Calculated properties

transition-state theory on rev-vdW-DF2//r2SCAN+rVV10 (no better than guessing on published processes) run on TiN(111) bearing a full monolayer of O on the next N sites, one third of them capped with H, vs. amorphous SiO2 at 4.1 OH/nm², initial uptake of tricarbonyl(trimethylenemethane)ruthenium after the inhibitor butylphosphonic acid (100 Pa; a layer with a one-molecule gap in each cell wherever it stays), precursor at 10 Pa (remark: this method missed its lab check on sticking probabilities; first steps on ideal surfaces, not a film's selectivity; one patch of a glass that a learned potential made; the reference surface relaxed to a lower form; the slab has a lower form; this approach missed its lab check on selectivity; uptake on SiO2 may be too high; uptake on oxidised TiN is rough) finished: log10 of the uptake rate ratio, surface-oxidized TiN versus SiO2, 150 °C = 3.1, log10 of the uptake rate ratio, surface-oxidized TiN versus SiO2, 250 °C = 2.3